Q: What does r2SCAN+rVV10 give for a free-standing (011) slab of polar orthorhombic (Pca21) Hf0.5Zr0.5O2 with 8 cation layers (polar axis c, Hf and Zr in alternate planes, with 1 × (O added as a peroxide) on each face per 37 Å² cell, faces named by its polarization as cut) (remark: not checked against measurements; the film left that phase as it relaxed, and what it became depends on the search)?
A: The excess stress per face along the cell's 5.25 Å edge (positive if tensile) is -4.56 N/m, the excess stress per face perpendicular to the cell's 5.25 Å edge (positive if tensile) is 5.93 N/m and the magnitude of the shear excess stress per face along the cell's 5.25 Å edge is 0.17 N/m.